When Cs3Li2SnAs3 (P-62m) is calculated with r2SCAN+rVV10, the formation enthalpy is -0.62 eV per atom. We ran r2SCAN on Ga3Al2P3S3 (Pmm2) and found that its formation enthalpy is -0.81 eV per atom. When MnPu2N3 (Immm) is calculated with r2SCAN, the formation enthalpy is -1.36 eV per atom. We ran r2SCAN on PdSr (Fm3̄m) (no spin) and found that its formation enthalpy is -0.42 eV per atom. We ran r2SCAN on La3PdAl3Ge2 (P-62m) and found that its formation enthalpy is -0.80 eV per atom. When calcium zirconium borate (R3̄) is calculated with r2SCAN+rVV10, the formation enthalpy is -3.21 eV per atom. We ran r2SCAN+rVV10 on germanium monohydride (P3̄m1) and found that its formation enthalpy is 0.11 eV per atom. When Mg₄NF₅ (Cmmm) is calculated with r2SCAN+rVV10, the formation enthalpy is -3.10 eV per atom.